Calculated properties

clean Mo(110) vs. amorphous SiO₂ with 4.1 OH/nm², initial uptake of MoCl5 after the inhibitor ethanol (100 Pa; a layer with a one-molecule gap in each cell wherever it stays), at 10 Pa precursor by transition-state theory on optB88-vdW//r2SCAN+rVV10 (no better than guessing on published processes) (remark: r2SCAN+rVV10 missed its lab check on sticking probabilities; first steps on ideal surfaces, not a film's selectivity; one patch of a glass that a learned potential made; the slab has a lower form; this approach missed its lab check on selectivity; uptake on Mo(110) is rough) => log10 of the Mo(110)/SiO₂ uptake rate ratio at 250 °C 0.0